DFT results

[r2SCAN+rVV10] Ce4AsS3 [I4/mmm] (remark: the magnetic order is undecided): site magnetic moment (max.) = 1.02 Bohr magnetons, saturation magnetization = 0.01 T, magnitude of the spin polarisation P at the Fermi energy = 1 %